Q: What does r²SCAN give for Ca3 Cd2 P4 [C2/m]?
A: The mean distance from the Cd site to its 4 nearest neighbours is 2.633 Å.

Q: What does r²SCAN give for Ag1 Cd2 In1 S4 [Cm]?
A: The mean distance from the Cd site to its 4 nearest neighbours is 2.548 Å.

Q: What does r²SCAN give for Cd4 S3 Se1 [Cm]?
A: The mean distance from the Cd site to its 4 nearest neighbours is 2.574 Å.

Q: What does r²SCAN give for Pb2SnCdSe4 [Pm]?
A: The mean distance from the Cd site to its 4 nearest neighbours is 2.680 Å.